Calculated properties

According to rev-vdW-DF2, the (311) surface of cubic platinum dialuminide (Fm-3m) (outer planes as cut: Al/Al/Pt/Al at depths of 0.0/0.9/1.3/1.8 Å) (remark: not checked against measurements) has a γ$_{surf}$ (at mid-range chemical potentials) of 1.6 J/m^2, a γ$_{surf}$ (Al-poor limit) of 1.7 J/m^2 and a γ$_{surf}$ (Al-rich limit) of 1.5 J/m^2.
According to one-shot HSE06 on r2SCAN+rVV10 orbitals and geometries, a Pca2_1 HfO$_2$ (101) slab in vacuum (8 cation layers) (polarization along c, 1 F⁻ adsorbed on the positive surface and 1 H⁺ on the negative surface per 36 Å² cell) (remark: not checked against measurements) has a γ$_{surf}$ (mean of both faces, relative to the crystal and free HF at 0 K) of 1.1 J/m^2, an energy above the monoclinic bulk (space group P21/c), with HF referenced to the free molecule at 0 K of 397.7 meV per cation, a bulk energy difference ΔE, parent phase minus monoclinic (P21/c) phase of 71.9 meV per cation and a ΔE per surface charge pair added by HF uptake, vs. the bare slab (negative if favorable) of -3.561 eV.
At the optB88-vdW//rev-vdW-DF2 level, the (111) surface of orthorhombic dinickel silicide (Pnma) (outer planes as cut: Ni/Ni/Ni/Ni at depths of 0.0/0.1/0.3/0.4 Å, axes: 5.0 × 3.7 × 7.0 Å) (remark: not checked against measurements) shows a γ$_{surf}$ (at mid-range chemical potentials) of 2.2 J/m^2.
At the one-shot HSE06 on r2SCAN+rVV10 orbitals and geometries level, a free-standing rutile (P42/mnm) SnO$_2$(101) slab with 6 cation layers (adsorbate density 1 HCl/27 Å² on each face) (remark: not checked against measurements) shows a γ$_{surf}$ (mean of both faces, relative to the crystal and free HCl at 0 K) of 0.5 J/m^2, an excess energy over bulk rutile (space group P42/mnm) and isolated HCl at 0 K of 135.5 meV per cation and an energy of adsorption on the initially bare film, per HCl (negative when energetically favoured) of -1.970 eV.
At the LDA on r2SCAN+rVV10 geometries level, a free-standing (001) slab of tetragonal (P42/nmc) Hf$_{0.5}$Zr$_{0.5}$O$_2$ with 6 cation layers (bare 2×1 slab, Hf and Zr on alternating cation planes, indices based on a 3.6 × 3.6 × 5.2 Å unit cell) (remark: not checked against measurements; it may have no barrier to the lower form; only metastable) shows a γ$_{surf}$ (mean of both faces) of 1.7 J/m^2, an energy with respect to the bulk monoclinic (P21/c) phase of 538.3 meV per cation and a vacuum-level difference ΔE$_{vac}$ between the two sides (absolute value) of 0.00 eV.
At the one-shot HSE06 on r2SCAN+rVV10 orbitals and geometries level, an unsupported (001) nanosheet comprising 6 cationic layers of m-ZrO$_2$ (P21/c) (uncovered surfaces) (remark: not checked against measurements) shows a γ$_{surf}$ (mean of both faces) of 1.5 J/m^2 and an energy with respect to the bulk monoclinic (P21/c) phase of 412.2 meV per cation.
According to HSE06 on r2SCAN+rVV10 geometries, a free-standing (100) film of 6 cation layers cut from brookite (Pbca) TiO2 (indexed on a 9.2 × 5.4 × 5.1 Å cell, with 1 NH3 taken up on each face per 28 Å² cell) (remark: not checked against measurements) has a γ$_{surf}$ (mean of both faces, relative to the crystal and free NH3 at 0 K) of 0.3 J/m^2 and an energy of adsorption on the initially bare film, per NH$_3$ (negative when energetically favoured) of -1.217 eV.
At the r2SCAN+rVV10//rev-vdW-DF2 level, the (011) surface of orthorhombic zirconium disilicide (Cmcm) (outer planes as cut: Zr/Si/Si/Zr at depths of 0.0/0.2/0.6/0.8 Å, axes: 3.7 × 14.8 × 3.7 Å) (remark: not checked against measurements) shows a γ$_{surf}$ (at mid-range chemical potentials) of 2.1 J/m^2.
At the r2SCAN on r2SCAN+rVV10 geometries level, a (10-10)-cut slab of B4 (wurtzite, P63mc) AlN with 5 cationic layers and vacuum on both sides (uncovered surfaces) (remark: not checked against measurements) shows a γ$_{surf}$ (mean of both faces) of 2.4 J/m^2, an E − E$_{bulk}$(wurtzite, P63mc) of 469.2 meV per cation and a vacuum-level difference ΔE$_{vac}$ between the two sides (absolute value) of 0.00 eV.
According to DFT-PBEsol, the (111) surface of cubic rhodium (Fm-3m) (no reconstruction) (remark: not checked against measurements) has a γ$_{surf}$ of 2.4 J/m^2.
According to rev-vdW-DF2, the (11-20) surface of hexagonal tantalum disilicide (P6$_4$22) (outer planes as cut: Si2/Ta2Si2/TaSi2/Si2 at depths of 0.0/0.1/1.3/2.4 Å) (remark: not checked against measurements) has a γ$_{surf}$ of 2.2 J/m^2.
At the LDA on rescaled PBEsol geometries level, the (332) surface of Al3Sc (L12 structure, unreconstructed, vicinal to (111), second lowest-energy edge termination in PBEsol at midway chemical potentials, whose least coordinated atom is Sc with 7 neighbours, with 0.33 more Sc atoms per period than the crystal and its terraces would have) (remark: not checked against measurements) shows a γ$_{surf}$ (chemical potentials midway between the pure elements' limits) of 1.6 J/m^2.
At the optB88-vdW//rev-vdW-DF2 level, the (213) surface of NbAl3 (I4/mmm) (outer planes as cut: Nb/Al/Al/Al at depths of 0.0/0.4/0.7/1.1 Å, axes: 3.8 × 3.8 × 8.6 Å) (remark: not checked against measurements) shows a γ$_{surf}$ (at mid-range chemical potentials) of 2.5 J/m^2.
At the r2SCAN on r2SCAN+rVV10 geometries level, a free-standing (10-10) film of 12 cation layers cut from α (corundum, R-3c) Al2O3 (indexed on a 4.8 × 4.8 × 13.0 Å cell, bare) (remark: not checked against measurements) shows a γ$_{surf}$ (mean of both faces) of 2.4 J/m^2, an energy relative to the bulk α (corundum, R-3c) phase of 384.3 meV per cation and a vacuum-level difference ΔE$_{vac}$ between the two sides (absolute value) of 0.00 eV.